First-principles data

According to WC, a two-dimensional structure of W$_{2}$MoS$_{6}$ (Cm) (thickness 1 layer) has an ionization potential of 5.93 eV.
At the PBEsol level, CoAgIr (Imm2) shows a net moment of 0.70 μB per atom.